{"compound": "a-InGaZnO₄", "system": "O atom (neighbours Ga at 1.93 Å (which has 4 O), Zn at 1.94 Å (4 O), Ga at 2.16 Å (4 O), In at 2.17 Å (5 O); 2.1 Å from the defect) at an O vacancy (charge +1; the missing O was bonded to 1 Ga and 2 Zn; nearest metals Zn at 1.8 Å, Ga at 1.8 Å, Zn at 2.3 Å, Zn at 2.6 Å and Zn at 3.2 Å)", "method": "LAK on r2SCAN geometries", "remark": "a learned potential made the glass; it may ionize in a larger cell; this form is never the stable one in HSE06", "integrated s spin density within the atom's PAW sphere [electrons]": 0.007, "l = 1 projected spin population in the atom's PAW augmentation sphere [electrons]": 0.050}
{"compound": "amorphous In-Ga-Zn oxide (In:Ga:Zn = 1:2:1)", "system": "In atom (neighbours O at 2.07, 2.08, 2.36, 2.39 and 2.39 Å; nearest metal Ga at 3.05 Å; 2.01 Å from the defect) at an O vacancy (charge +1; the missing O was bonded to 1 In and 2 Ga; nearest metals Ga at 1.7 Å, In at 2.0 Å, Ga at 2.4 Å, Zn at 2.7 Å and Ga at 3.6 Å)", "method": "LAK on r2SCAN geometries", "remark": "a learned potential made the glass; this form is never the stable one in HSE06", "integrated s spin density within the atom's PAW sphere [electrons]": 0.041, "l = 1 projected spin population in the atom's PAW augmentation sphere [electrons]": 0.043, "on-site d spin population (PAW sphere) [electrons]": 0.010}
{"compound": "non-crystalline Ga-Zn oxide of metal composition Ga:Zn = 1:1", "system": "O atom (neighbours Ga at 1.82 Å (which has 3 O), Ga at 1.85 Å (4 O), Zn at 2.10 Å (4 O); 1.46 Å from the defect) at an O vacancy (charge +1; the missing O was bonded to 3 Ga; nearest metals Ga at 1.8 Å, Ga at 2.0 Å, Ga at 2.1 Å, Zn at 3.3 Å and Zn at 3.6 Å)", "method": "HSE06 on r2SCAN geometries", "remark": "a learned potential made the glass; this form is never the stable one in HSE06", "integrated s spin density within the atom's PAW sphere [electrons]": 0.007, "l = 1 projected spin population in the atom's PAW augmentation sphere [electrons]": 0.082}
{"compound": "amorphous Ga-Zn oxide (Ga:Zn = 5:1)", "system": "H atom (neighbours Ga at 1.59 Å (which has 3 O), Ga at 1.98 Å (3 O); nearest O at 2.44 and 2.67 Å) at an O vacancy holding one H (charge 0; as H on metal; the missing O was bonded to 3 Ga and 1 Zn; nearest metals Ga at 1.6 Å, Ga at 1.9 Å, Ga at 2.3 Å, Zn at 2.7 Å and Ga at 3.4 Å)", "method": "r²SCAN", "remark": "a learned potential made the glass; this form is never the stable one in HSE06", "integrated s spin density within the atom's PAW sphere [electrons]": 0.019}
{"compound": "amorphous oxide with a metal composition of In:Ga:Zn = 1:4:1", "system": "In atom (neighbours O at 2.07, 2.12, 2.15, 2.16 and 2.26 Å; nearest metal Zn at 3.14 Å; 6.0 Å from the defect) at an O vacancy holding one H (charge 0; as H on metal; the missing O was bonded to 1 In, 2 Ga and 1 Zn; nearest metals Ga at 1.8 Å, Zn at 2.1 Å, In at 2.3 Å, Ga at 2.5 Å and Ga at 3.5 Å)", "method": "r²SCAN", "remark": "a learned potential made the glass; it may ionize in a larger cell; this form is never the stable one in HSE06", "integrated s spin density within the atom's PAW sphere [electrons]": 0.003, "l = 1 projected spin population in the atom's PAW augmentation sphere [electrons]": 0.000, "on-site d spin population (PAW sphere) [electrons]": 0.000}
{"compound": "amorphous oxide with a metal composition of In:Ga:Zn = 2:1:1", "system": "H atom (neighbours Ga at 1.74 Å (which has 4 O), In at 1.89 Å (4 O); nearest O at 2.45 and 2.48 Å; H at 2.11 Å) at an O vacancy holding two H (charge +1; as two H on metals; the missing O was bonded to 1 In, 1 Ga and 2 Zn; nearest metals In at 1.8 Å, Zn at 2.2 Å, Zn at 2.2 Å, Ga at 2.3 Å and Zn at 3.5 Å)", "method": "LAK on r2SCAN geometries", "remark": "a learned potential made the glass; the structure isn't a minimum in HSE06; this form is never the stable one in HSE06", "integrated s spin density within the atom's PAW sphere [electrons]": 0.096}
{"compound": "a-Ga₂O₃", "system": "O atom (neighbours Ga at 1.85 Å (which has 4 O), Ga at 1.92 Å (3 O), Ga at 1.92 Å (5 O); 3.23 Å from the defect) at an O vacancy (charge +1; the missing O was bonded to 2 Ga; nearest metals Ga at 1.7 Å, Ga at 1.9 Å, Ga at 3.0 Å, Ga at 3.5 Å and Ga at 3.6 Å)", "method": "HSE06 on r2SCAN geometries", "remark": "a learned potential made the glass; this form is never the stable one in HSE06", "integrated s spin density within the atom's PAW sphere [electrons]": 0.008, "l = 1 projected spin population in the atom's PAW augmentation sphere [electrons]": 0.055}
{"compound": "non-crystalline In-Zn oxide of metal composition In:Zn = 1:2", "system": "Zn atom (neighbours O at 1.93, 1.96 and 2.00 Å; nearest metal Zn at 2.86 Å; 1.95 Å from the defect) at an O vacancy holding one H (charge 0; as H on metal; the missing O was bonded to 1 In and 3 Zn; nearest metals In at 1.9 Å, Zn at 1.9 Å, In at 2.4 Å, In at 2.6 Å and Zn at 3.2 Å)", "method": "LAK on r2SCAN geometries", "remark": "a learned potential made the glass; it may ionize in a larger cell; this form is never the stable one in HSE06", "integrated s spin density within the atom's PAW sphere [electrons]": 0.049, "l = 1 projected spin population in the atom's PAW augmentation sphere [electrons]": 0.046, "on-site d spin population (PAW sphere) [electrons]": 0.000}
{"compound": "amorphous oxide with a metal composition of In:Ga:Zn = 3:1:1", "system": "In atom (neighbours O at 2.01, 2.04, 2.12, 2.23 and 2.31 Å; nearest metal In at 3.27 Å; 2.28 Å from the defect) at an O vacancy (charge +1; the missing O was bonded to 3 In; nearest metals In at 2.0 Å, In at 2.1 Å, In at 2.3 Å, In at 3.3 Å and Ga at 3.6 Å)", "method": "r²SCAN", "remark": "a learned potential made the glass; it may ionize in a larger cell; this form is never the stable one in HSE06", "integrated s spin density within the atom's PAW sphere [electrons]": 0.005, "l = 1 projected spin population in the atom's PAW augmentation sphere [electrons]": 0.002, "on-site d spin population (PAW sphere) [electrons]": 0.002}
{"compound": "amorphous oxide with a metal composition of In:Ga:Zn = 2:3:1", "system": "O atom (neighbours Ga at 1.83 Å (which has 3 O), Ga at 1.90 Å (4 O), In at 2.48 Å (6 O); 3.06 Å from the defect) at an O vacancy holding one H (charge 0; as H on metal; the missing O was bonded to 1 In and 2 Ga; nearest metals Ga at 1.8 Å, Ga at 1.9 Å, In at 2.2 Å, Ga at 3.5 Å and Ga at 3.8 Å)", "method": "LAK on r2SCAN geometries", "remark": "a learned potential made the glass; this form is never the stable one in HSE06", "integrated s spin density within the atom's PAW sphere [electrons]": 0.004, "l = 1 projected spin population in the atom's PAW augmentation sphere [electrons]": 0.079}
{"compound": "amorphous oxide with a metal composition of In:Ga:Zn = 1:3:2", "system": "In atom (neighbours O at 2.12, 2.12, 2.15, 2.18 and 2.20 Å; nearest metal Ga at 2.97 Å; 3.4 Å from the defect) at an O vacancy holding two H (charge +1; as two H on metals; the missing O was bonded to 1 In, 1 Ga and 2 Zn; nearest metals Ga at 1.7 Å, Zn at 1.9 Å, Zn at 2.3 Å, In at 2.8 Å and Zn at 3.5 Å)", "method": "LAK on r2SCAN geometries", "remark": "a learned potential made the glass; this form is never the stable one in HSE06", "integrated s spin density within the atom's PAW sphere [electrons]": -0.001, "l = 1 projected spin population in the atom's PAW augmentation sphere [electrons]": 0.000, "on-site d spin population (PAW sphere) [electrons]": 0.001}
{"compound": "amorphous oxide with a metal composition of In:Ga:Zn = 1:1:2", "system": "Zn atom (neighbours O at 1.85, 1.86 and 2.02 Å; nearest metal In at 3.05 Å; 2.39 Å from the defect) at an O vacancy (charge +1; the missing O was bonded to 1 In, 1 Ga and 2 Zn; nearest metals In at 1.8 Å, Zn at 2.4 Å, Zn at 2.4 Å, Ga at 2.7 Å and Zn at 3.4 Å)", "method": "r²SCAN", "remark": "a learned potential made the glass; this form is never the stable one in HSE06", "integrated s spin density within the atom's PAW sphere [electrons]": -0.001, "l = 1 projected spin population in the atom's PAW augmentation sphere [electrons]": 0.014, "on-site d spin population (PAW sphere) [electrons]": 0.022}
{"compound": "amorphous In-Ga oxide (In:Ga = 1:1)", "system": "In atom (neighbours O at 2.09, 2.18, 2.19, 2.21, 2.22 and 2.42 Å; nearest metal Ga at 3.15 Å; 4.11 Å from the defect) at an O vacancy holding one H (charge 0; as H on metal; the missing O was bonded to 2 In and 1 Ga; nearest metals Ga at 1.8 Å, In at 2.3 Å, In at 2.6 Å, In at 3.7 Å and In at 3.7 Å)", "method": "HSE06 on r2SCAN geometries", "remark": "a learned potential made the glass; it may ionize in a larger cell; this form is never the stable one in HSE06", "integrated s spin density within the atom's PAW sphere [electrons]": 0.004, "l = 1 projected spin population in the atom's PAW augmentation sphere [electrons]": 0.002, "on-site d spin population (PAW sphere) [electrons]": 0.000}
{"compound": "amorphous oxide with a metal composition of In:Ga:Zn = 2:1:3", "system": "H atom (neighbours Zn at 1.75 Å (which has 3 O), In at 2.11 Å (5 O), Zn at 2.20 Å (4 O); nearest O at 2.74 and 2.93 Å) at an O vacancy holding one H (charge 0; as H on metal; the missing O was bonded to 1 In and 3 Zn; nearest metals Zn at 1.9 Å, Zn at 2.2 Å, In at 2.2 Å, Zn at 2.4 Å and Zn at 3.2 Å)", "method": "LAK on r2SCAN geometries", "remark": "a learned potential made the glass; it may ionize in a larger cell; this form is never the stable one in HSE06", "integrated s spin density within the atom's PAW sphere [electrons]": 0.003}
{"compound": "non-crystalline Ga-Zn oxide of metal composition Ga:Zn = 1:5", "system": "O atom (neighbours Ga at 1.87 Å (which has 3 O), Zn at 2.00 Å (4 O), Zn at 2.04 Å (4 O), Zn at 2.36 Å (4 O); 2.7 Å from the defect) at an O vacancy holding one H (charge 0; as H on metal; the missing O was bonded to 1 Ga and 2 Zn; nearest metals Zn at 1.8 Å, Zn at 2.1 Å, Zn at 2.7 Å, Zn at 2.8 Å and Ga at 2.8 Å)", "method": "LAK on r2SCAN geometries", "remark": "a learned potential made the glass; the structure isn't a minimum in HSE06; this form is never the stable one in HSE06", "integrated s spin density within the atom's PAW sphere [electrons]": 0.010, "l = 1 projected spin population in the atom's PAW augmentation sphere [electrons]": 0.120}
{"compound": "amorphous oxide with a metal composition of In:Ga:Zn = 3:1:2", "system": "In atom (neighbours O at 2.12, 2.14, 2.17, 2.19, 2.25 and 2.36 Å; nearest metal Zn at 3.02 Å; 3.52 Å from the defect) at interstitial H (charge 0; as H on metal; nearest metals Zn at 1.7 Å, Zn at 1.9 Å, In at 2.7 Å, Ga at 3.1 Å and In at 3.3 Å)", "method": "HSE06 on r2SCAN geometries", "remark": "a learned potential made the glass; the structure isn't a minimum in HSE06; this form is never the stable one in HSE06", "integrated s spin density within the atom's PAW sphere [electrons]": -0.001, "l = 1 projected spin population in the atom's PAW augmentation sphere [electrons]": -0.001, "on-site d spin population (PAW sphere) [electrons]": 0.000}
{"compound": "non-crystalline In-Ga oxide of metal composition In:Ga = 1:5", "system": "O atom (neighbours Ga at 1.85 Å (which has 4 O), Ga at 2.16 Å (5 O), In at 2.18 Å (4 O), Ga at 2.33 Å (6 O); 2.43 Å from the defect) at an O vacancy holding one H (charge 0; as H on metal; the missing O was bonded to 3 Ga; nearest metals Ga at 1.8 Å, Ga at 2.1 Å, Ga at 2.3 Å, Ga at 3.2 Å and Ga at 3.3 Å)", "method": "r²SCAN", "remark": "a learned potential made the glass; it may ionize in a larger cell; this form is never the stable one in HSE06", "integrated s spin density within the atom's PAW sphere [electrons]": 0.008, "l = 1 projected spin population in the atom's PAW augmentation sphere [electrons]": 0.073}
{"compound": "amorphous In-Ga-Zn oxide (In:Ga:Zn = 5:1:6)", "system": "In atom (neighbours O at 2.06, 2.07, 2.13, 2.24 and 2.26 Å; nearest metal Zn at 3.00 Å; 4.82 Å from the defect) at an O vacancy (charge +1; the missing O was bonded to 2 In and 2 Zn; nearest metals In at 2.0 Å, Zn at 2.0 Å, In at 2.5 Å, Zn at 2.7 Å and Zn at 3.1 Å)", "method": "HSE06 on r2SCAN geometries", "remark": "a learned potential made the glass; it may ionize in a larger cell; this form is never the stable one in HSE06", "integrated s spin density within the atom's PAW sphere [electrons]": 0.006, "l = 1 projected spin population in the atom's PAW augmentation sphere [electrons]": 0.002, "on-site d spin population (PAW sphere) [electrons]": 0.000}
{"compound": "non-crystalline In-Zn oxide of metal composition In:Zn = 1:5", "system": "In atom (neighbours O at 2.08, 2.09, 2.13, 2.14 and 2.18 Å; nearest metal Zn at 2.85 Å; 5.18 Å from the defect) at an O vacancy holding one H (charge 0; as H on metal; the missing O was bonded to 2 In and 1 Zn; nearest metals In at 2.3 Å, Zn at 2.5 Å, Zn at 2.6 Å, In at 2.7 Å and In at 2.8 Å)", "method": "HSE06 on r2SCAN geometries", "remark": "a learned potential made the glass; the structure isn't a minimum in HSE06; this form is never the stable one in HSE06", "integrated s spin density within the atom's PAW sphere [electrons]": 0.003, "l = 1 projected spin population in the atom's PAW augmentation sphere [electrons]": 0.003, "on-site d spin population (PAW sphere) [electrons]": 0.001}
{"compound": "amorphous oxide with a metal composition of In:Ga:Zn = 1:3:6", "system": "H atom (neighbours Ga at 1.61 Å (which has 4 O), Zn at 1.81 Å (4 O); nearest O at 2.32 and 2.48 Å) at an O vacancy holding one H (charge 0; as H on metal; the missing O was bonded to 1 Ga and 3 Zn; nearest metals Zn at 1.5 Å, Ga at 2.1 Å, Zn at 2.6 Å, Zn at 3.1 Å and Ga at 3.2 Å)", "method": "HSE06 on r2SCAN geometries", "remark": "a learned potential made the glass; this form is never the stable one in HSE06", "integrated s spin density within the atom's PAW sphere [electrons]": 0.002}
{"compound": "amorphous oxide with a metal composition of In:Ga:Zn = 3:2:1", "system": "In atom (neighbours O at 2.09, 2.10, 2.13, 2.15, 2.42 and 2.51 Å; nearest metal Ga at 3.09 Å; 2.32 Å from the defect) at an O vacancy (charge +1; the missing O was bonded to 2 In and 2 Ga; nearest metals In at 2.1 Å, Ga at 2.3 Å, In at 2.3 Å, Ga at 2.4 Å and In at 3.0 Å)", "method": "LAK on r2SCAN geometries", "remark": "a learned potential made the glass; it may ionize in a larger cell; this form is never the stable one in HSE06", "integrated s spin density within the atom's PAW sphere [electrons]": 0.004, "l = 1 projected spin population in the atom's PAW augmentation sphere [electrons]": -0.001, "on-site d spin population (PAW sphere) [electrons]": 0.000}
{"compound": "non-crystalline In-Zn oxide of metal composition In:Zn = 2:1", "system": "In atom (neighbours O at 2.13, 2.17, 2.18 and 2.18 Å; nearest metal Zn at 3.11 Å; 2.03 Å from the defect) with the most spin in its sphere at an O vacancy holding one H (charge 0; as H on metal; the missing O was bonded to 2 In and 1 Zn; nearest metals In at 2.0 Å, In at 2.0 Å, Zn at 3.0 Å, Zn at 3.3 Å and In at 3.7 Å)", "method": "LAK on r2SCAN geometries", "remark": "a learned potential made the glass; it may ionize in a larger cell; this form is never the stable one in HSE06", "integrated s spin density within the atom's PAW sphere [electrons]": 0.155, "l = 1 projected spin population in the atom's PAW augmentation sphere [electrons]": 0.096, "on-site d spin population (PAW sphere) [electrons]": -0.001}
{"compound": "non-crystalline In-Zn oxide of metal composition In:Zn = 1:1", "system": "In atom (neighbours O at 2.09, 2.14, 2.14, 2.14 and 2.25 Å; nearest metal In at 2.92 Å; 4.5 Å from the defect) at an O vacancy (charge +1; the missing O was bonded to 3 In; nearest metals In at 1.9 Å, In at 2.1 Å, In at 2.7 Å, Zn at 3.0 Å and Zn at 3.3 Å)", "method": "HSE06 on r2SCAN geometries", "remark": "a learned potential made the glass; this form is never the stable one in HSE06", "integrated s spin density within the atom's PAW sphere [electrons]": -0.001, "l = 1 projected spin population in the atom's PAW augmentation sphere [electrons]": 0.000, "on-site d spin population (PAW sphere) [electrons]": 0.000}
{"compound": "amorphous oxide with a metal composition of In:Ga:Zn = 2:1:2", "system": "O atom (neighbours Ga at 1.92 Å (which has 4 O), In at 2.11 Å (5 O), In at 2.21 Å (4 O); 3.25 Å from the defect) at an O vacancy (charge +1; the missing O was bonded to 3 In and 1 Zn; nearest metals In at 2.0 Å, Zn at 2.1 Å, In at 2.2 Å, In at 2.6 Å and Zn at 3.6 Å)", "method": "HSE06 on r2SCAN geometries", "remark": "a learned potential made the glass; this form is never the stable one in HSE06", "integrated s spin density within the atom's PAW sphere [electrons]": 0.004, "l = 1 projected spin population in the atom's PAW augmentation sphere [electrons]": 0.036}